DFT results

| Formula | Space group | System | Functional | Remark | Result |
|---|---|---|---|---|---|
| B2 AlRu | Pm-3m | Ti incorporated on the Ru sublattice (TiRu), 1/16 substitution | DFT (LDA) | doubtful: it includes the strain energy of another functional's geometry | substitution energy E_sub 0.00 eV |
| Na2LaSbTe4 | P2/m | - | PET-OMAD-S (machine-learned potential) | - | Voigt–Reuss–Hill shear modulus 13.51 GPa; Young's modulus (Voigt–Reuss–Hill average) 35.37 GPa; Poisson's ratio (Hill) 0.309; polycrystalline longitudinal sound velocity 3.056 km s⁻¹; aggregate shear-wave velocity V_S 1.607 km s⁻¹; elastic Debye temperature θ_D 167.8 K |